At the HSE level, LaSc₃Te₆ (lanthanum scandium telluride) in Cmc2₁, No. 36 shows a calculated minimum direct band gap of 1.76 eV, a theoretical density of 5.08 g/cm³ and an energy above the convex hull of competing phases of 12 meV per atom.
According to HSE, cesium lithium tungstate in I-4, No. 82 has a calculated VBM–CBM gap of 6.2 eV.
According to r²SCAN+rVV10, IrCuSb (iridium copper antimonide) in P6₃/mmc, No. 194 has a formation enthalpy of 0.2 eV per atom.
According to r²SCAN, for the best-conducting or the mean polarisation, BaLaNbVO6 in P-421m (remark: above a zero of ε1 at 0.81 eV that is too damped to count) has a lowest plasmon energy (best-conducting or mean polarization) of 13.39 eV.